ωB97M-V//r²SCAN+rVV10 with a CCSD(T) cluster correction gives the reaction O-SiH(NMe2)2* → O-SiH(NMeCH2)* + HNMe2 (hydrogen transfer between ligands; following O-H* + SiH(NMe2)3 → O-SiH(NMe2)2* + HNMe2; the grafted Si is bonded to one O of the surface) on α-cristobalite SiO2(101) with 4.9 single Si-OH groups per nm² (1.63 nm² cell) (remark: not checked against measurements; a lower path may exist) a ΔE‡ of 2.74 eV.